First-principles data

r2SCAN gives an O atom (bonded to 3 In and 1 Zn; to 3 In and 2 Zn without the defect; 3.80 Å from the defect) at interstitial H (charge -1; as H on metal; nearest metals Ga at 1.8 Å, Zn at 1.8 Å, Zn at 2.0 Å, Ga at 2.7 Å and In at 3.5 Å) in amorphous InGaZnO₄ quenched at 270 K/ps (remark: such values missed their lab check; a learned potential made the glass; usually not the lowest form at this charge) a nuclear quadrupole coupling constant C_Q of ¹⁷O of 2.71 MHz and an EFG tensor asymmetry of 0.62.